Calculated properties

crystal & case & theory & result \\
\hline
α-cristobalite SiO2(101) with 4.9 single silanols per nm² & reaction O-AlMe(OiPr)* + NH3 → O-AlMe(NH2)* + iPrOH (co-reactant's ligand exchange; following O-H* + AlMe2(OiPr) → O-AlMe(OiPr)* + CH4; the grafted Al is bonded to one O and one OH of the surface), 1.63 nm² cell & r2SCAN+rVV10 & zero-point correction to the activation barrier (from the adsorbed state) -0.10 eV; zero-point correction to the transition-state energy (relative to the separated reactants) -0.01 eV \\
α-Al2O3(0001) hydroxylated to 15.3 bridging OH/nm² & reaction O-H* + SiMe2(OMe)2 → O-SiMe2(OMe)* + MeOH (first ligand exchange), 1.37 nm² cell & r2SCAN+rVV10 & zero-point correction to the activation barrier (from the adsorbed state) -0.15 eV; zero-point correction to the transition-state energy (relative to the separated reactants) -0.14 eV; zero-point correction to the adsorption energy before reaction 0.01 eV; zero-point correction to the reaction energy (from the separated reactants to the separated products) -0.01 eV \\
Ge(100)-(2×1) with mixed SH/H termination, one SH and one H on every dimer, all SH on a common side of the row & etch step (*Ge)2(*GeH)Ge(SH) + H2O(g) → (*Ge)2Ge(OH)(SH) + *GeH2 (H2O breaking the Ge-Ge dimer bond), at a site where one Ge atom starts bonded to S at 2.26, Ge at 2.45, Ge at 2.46, Ge at 2.50 Å, 1.28 nm² cell & r2SCAN+rVV10 & zero-point correction to the activation barrier (from the adsorbed state) -0.03 eV; zero-point correction to the transition-state energy (relative to the separated reactants) 0.05 eV; zero-point correction to the adsorption energy before reaction 0.08 eV; zero-point correction to the reaction energy (from the separated reactants to the product) -0.01 eV \\
β-Si3N4(0001) with NH2 at 6.0 × 10¹⁴ cm⁻² and NH at 6.0 × 10¹⁴ cm⁻² & reaction N-H* + PO(OMe)3 → N-PO(OMe)2* + MeOH (first ligand exchange), 1.50 nm² cell & r2SCAN+rVV10 & zero-point correction to the activation barrier (from the adsorbed state) -0.05 eV; zero-point correction to the transition-state energy (relative to the separated reactants) -0.04 eV; zero-point correction to the adsorption energy before reaction 0.01 eV; zero-point correction to the reaction energy (from the separated reactants to the separated products) -0.06 eV \\